Formula; System; Functional; Longest Cl-Si bond length within the adsorbate [Å]; Si-Si bond length within the adsorbate [Å]
Si2Cl6 on silicon-terminated CoSi2(111) with a pre-existing 1,4-diisopropyl-1,4-diazabutadiene (iPr-DAD) coverage of 0.7 per nm²; 1.49 nm² cell, iPr-dad: 1,4-diisopropyl-1,4-diazabutadiene; rev-vdW-DF2; 2.06; 2.34